First-principles data

compound  space group  system  theory  remark  result
Ca2 N5 Ti3 (10-17)  R-3m  -  r2SCAN meta-GGA  -  specific surface energy 1.19 J/m^2
silver tetrathioarsenate  Pmn21  -  DD-r²SCANH with spin-orbit coupling  -  difference between the lowest direct and fundamental band gaps (E_dir − E_g) in DD-r2SCANH 0.00 eV
Ag1 La1 Sr1 Te3  Pnma  -  r²SCAN+rVV10  -  magnetization M 0.00 Bohr magnetons per atom
Cu6 S9 Si2 Ti1  Imm2  -  r²SCANh  -  calculated band-gap energy 1.33 eV
As4 Ge2 Mg1 Zn1  P2221  -  HSE06 hybrid DFT  -  calculated band-gap energy 1.18 eV
Hf5 N2  C2/c  -  r2SCAN meta-GGA  -  K_0 174 GPa
Ca1 Pb4 Se5  I4/mmm  temperature: 600, bands: hse06, carriers: holes, doping: 19  perturbation theory (r²SCAN)  -  ion-clamped dielectric constant passed to AMSET 14.1
CClF3  R3m  (11-23) surface  r²SCAN+rVV10  -  specific surface energy 0.09 J/m^2
wolframite-type manganese(II) molybdate  -  -  r²SCAN+U  -  K_0 129 GPa
Mg1 Mo2 N6 W1  R3m  -  r²SCANh  -  ΔH_f -0.65 eV/atom
Hf2Zr3Ga3  P63/mcm  -  DFT (PBEsol)  -  magnetization M 0.00 Bohr magnetons per atom
Al1 Li1 Mg2 S4  I-42m  -  HSE06 hybrid DFT  -  calculated smallest direct band-gap energy E_g,dir 4.74 eV
BiInS3  Pnma  -  r2SCAN meta-GGA  -  magnetization M 0.00 Bohr magnetons per atom
LuCOB (010)  Cm  -  r2SCAN meta-GGA  -  specific surface energy 2.25 J/m^2
Ca1 P2 Sr1 Zn1  Cmc21  -  r2SCAN meta-GGA  -  calculated smallest direct band-gap energy E_g,dir 1.26 eV
S1 Se1 Zn2  P-4m2  temperature: 300  Boltzmann equation in PET-MAD, on a structure that the potential relaxed and DFT didn't  -  directionally averaged lattice contribution to the thermal conductivity at room temperature (MLFF + BTE) 20.04 W/m-K; lattice contribution to the thermal conductivity at room temperature, maximum over all directions (Boltzmann transport, machine-learnt potential) 20.62 W/m-K; lowest principal lattice thermal conductivity (LTC) at room temperature from a phonon BTE calculation with a machine learning potential (MLP) 18.88 W/m-K; lattice thermal conductivity anisotropy ratio κ_max/κ_min at room temperature (BTE, machine-learned potential) 1.09; average lattice thermal conductivity without isotope scattering at room temperature from the Boltzmann transport equation with a machine-learned interatomic potential 21.01 W/m-K; mean frequency-normalised phonon linewidth at room temperature from MLIP-based Boltzmann transport 1.30 %
Al1 Ca1 Si1  Pnma  -  r2SCAN meta-GGA  -  mass density 2.53 g cm⁻³; formation energy with respect to competing phases 34 meV atom⁻¹; cohesive energy E_c 3.86 eV/atom; total density of states (TDOS) at E_F 0.33 per eV per atom
Bi2SeS2  Pnma  -  strained cells' levels (r²SCAN, without spin-orbit coupling)  -  deformation potential constant for holes 1.4 eV
Y2ThRu6  C2/c  -  r2SCAN meta-GGA  -  total density of states (TDOS) at E_F 0.886 per eV per atom
SrCu9Zn4  I4/mcm  compare: mixture  PBEsol against the same mixture relaxed again  -  ΔE vs. competing-phase mixture (PBEsol) -2 meV atom⁻¹
As2TeS2  P21/c  -  r²SCAN+rVV10  -  mass density 4.38 g cm⁻³; cohesive energy E_c 3.08 eV/atom
Fe1 Ge2 La1 O7  P21/c  -  r²SCAN+U  -  magnetization M 0.00 Bohr magnetons per atom
Sc1 Zr2  Cmcm  -  r2SCAN meta-GGA  -  mass density 5.31 g cm⁻³; formation energy with respect to competing phases 50 meV atom⁻¹; cohesive energy E_c 5.10 eV/atom; total density of states (TDOS) at E_F 1.21 per eV per atom
LiAgAl2Te4  Pc  -  r2SCAN meta-GGA  -  G 16 GPa; modulus of elasticity 41 GPa
Pb1 S5 Sn2  Pnma  -  r²SCAN+rVV10  or more  largest principal value of the conduction-band effective mass tensor 50 m_e
Ge5 O12 Sn1  P-31m  -  r2SCAN meta-GGA  -  volume 9.6 Å³ per atom
infinite-layer CaCuO2  -  -  r²SCAN+U+rVV10  -  magnetization M 0.00 Bohr magnetons per atom
Ca1 In1 Na1 Pb1 Se4  Imma  -  r2SCAN meta-GGA  -  ΔH_f -1.19 eV/atom
λ-neodymium borate  -  -  HSE06 hybrid DFT  4f levels left out  calculated band-gap energy 6.39 eV
In4Sn3  R-3m  -  r2SCAN meta-GGA  -  volume 26.8 Å³ per atom
O7 Te1 Zn4  F-43m  -  r2SCAN meta-GGA  -  magnetization M 0.00 Bohr magnetons per atom
SnGeSe2  R3m  -  HSE06 hybrid DFT  -  calculated smallest direct band-gap energy E_g,dir 0.52 eV; mass density 5.66 g cm⁻³; formation energy with respect to competing phases 73 meV atom⁻¹